First-principles data

Formula & Symmetry & Functional & Strongest Raman line [cm-1] & Strongest Raman line percent of area & Strongest Raman line efficiency [×10⁻⁹ per cm per sr] & Total Raman efficiency [×10⁻⁹ per cm per sr] & Mean electronic permittivity \\
\hline
PtNa$_2$Se$_2$ & Cmc2$_1$ & r2SCAN & 182 & 19 & 870 & 4500 & 6.58 \\
half-Heusler RhTiSb & F$\bar{4}$3m & r2SCAN & 230 & 78 & 7700 & 9900 & 17.29 \\
Ga$_2$Rb$_2$P$_2$S$_9$ & Pmn2$_1$ & r²SCAN+rVV10 and r²SCAN & 221 & 15 & 400 & 2700 & 3.91 \\
ScY$_5$N$_6$ & C2/m & r2SCAN & 586 & 23 & 160 & 710 & 9.74 \\
ordered Mg$_{0.5}$Cd$_{0.5}$GeP$_2$ & I$\bar{4}$ & r2SCAN & 314 & 27 & 1100 & 3900 & 9.50 \\
AlCa$_2$F$_7$ & Pnma & r2SCAN & 574 & 16 & 3.3 & 21 & 2.06 \\
AgAsO$_2$ & C2 & r2SCAN & 775 & 27 & 340 & 1300 & 4.05 \\
Nb$_3$LiO$_8$ & P2$_1$/c & r2SCAN & 536 & 12 & 500 & 4100 & 5.16 \\
W$_3$In$_2$O$_{12}$ & Pbcn & r2SCAN & 1032 & 21 & 67 & 320 & 2.80 \\
PdB$_2$O$_4$ & I$\bar{4}$2d & r2SCAN & 605 & 16 & 280 & 1800 & 4.16 \\
chalcopyrite SnMgSb$_2$ & - & r²SCAN+rVV10 and r²SCAN & 129 & 24 & 8600 & 36000 & 11.88 \\
CuScS2 & P3m1 & r2SCAN & 100 & 40 & 3700 & 9300 & 9.35 \\
ordered Hf$_{0.75}$Ti$_{0.25}$O$_2$ & P$\bar{1}$ & r2SCAN & 139 & 15 & 220 & 1500 & 5.04 \\
In$_3$AsTeSe$_2$ & Cm & r²SCAN+rVV10 and r²SCAN & 74 & 29 & 5300 & 19000 & 8.40 \\
Ba2In2O5 & Pmm2 & r2SCAN & 584 & 55 & 670 & 1200 & 4.39 \\
Sr$_3$Ge$_2$O$_7$ & I4/mmm & r2SCAN & 606 & 44 & 79 & 180 & 3.92 \\